Calculated properties

* gaseous IrClBr3, name: tribromochloroiridium: ωB97M-V//ωB97X-D3(BJ) (remark: a ground state's spin is unsure) ΔE_elec (quartet − doublet) 0.09 eV
* Mo(cyclo[CCHCHCHCHCH]) on the Mo(110) surface: r²SCAN+rVV10//rev-vdW-DF2 (remark: the same calculation in rev-vdW-DF2 missed its lab check) formation energy (reference species: Mo(s), CH₄(g), H₂(g)) 5.99 eV
* PtAl [P213], free-standing 0.49 nm thick (100) film, 4 atomic layers, both faces Al/Pt-terminated and cut 0.92 Å above the next Al/Pt layer, 300 K, current along the more conductive in-plane <100> axis: PBEsol + non-self-consistent spin-orbit coupling on rescaled r²SCAN geometries (remark: not checked against measurements) Sharvin conductance per unit width with EF shifted by -0.2 eV 5.08 G₀/nm, Sharvin conductance per unit width with EF shifted by -0.1 eV 4.73 G₀/nm, Sharvin conductance per unit width with EF shifted by +0.1 eV 3.95 G₀/nm, Sharvin conductance per unit width with EF shifted by +0.2 eV 4.29 G₀/nm
* a-HfO₂ with a surface OH coverage of 6.7 per nm², 2,2,6,6-tetramethyl-3,5-heptanedione (enol) adsorbed, 2.39 nm² cell: r²SCAN+rVV10 (remark: not checked against measurements; one patch of a glass that a learned potential made) molecular adsorption energy, E(surface + molecule) − E(surface) − E(molecule) -1.70 eV
* SiBr₂Cl_ad → SiBrCl_ad + Br_ad on TiSi₂(021) (C49 phase, Si termination, axes b > c > a): r²SCAN+rVV10//rev-vdW-DF2 (remark: the same calculation in rev-vdW-DF2 missed its lab check) forward activation barrier from the adsorbed reactant 0.45 eV
* the aqueous cleavage of the Sn-O bond of Sn(OH)3-OSi(OH)3 (a cluster model of a silicate of Sn) by OH⁻, 3 further explicit waters, etchant at 1 mol/L, hydrolysis: LC-ωPBE-D3(BJ)/SMD//B3LYP-D4 (remark: this method missed its lab check; rough, as its top isn't a saddle; the metal has fewer neighbors than in many solids, so may react far more easily than its film; the metal may hold too few waters; ωB97M-V's barriers on metals are below measured ones; forms with a further bridge, which can be much lower, were left out) overall free-energy barrier ΔG‡ (25 °C, largest climb from the reactants or any earlier minimum) 37.2 kJ mol⁻¹, base-10 logarithm of the per-bond Eyring rate in s⁻¹ at 25 °C and an etchant concentration of 1 mol L⁻¹ 6.3
* gaseous Ir(acac), name: (acetylacetonato)iridium: ωB97M-V without VV10//ωB97X-D3(BJ) (remark: not checked against measurements) orientationally averaged static electronic polarizability 17.3 Å³
* pre-reaction complex of the gas-phase reaction SiCl₃(CH₂CH₂CH₃) + SiF(OH)(OSiH₃)₂ → SiCl₂(CH₂CH₂CH₃)(OSiF(OSiH₃)₂) + HCl, singlet; second reactant: a molecular model of a silanol beside a fluoride; surface modeled: silica: PW6B95-D3(BJ)//ωB97X-D3(BJ) (remark: not checked against measurements) enthalpy at 298 K with respect to the infinitely separated reactants -31.0 kJ mol⁻¹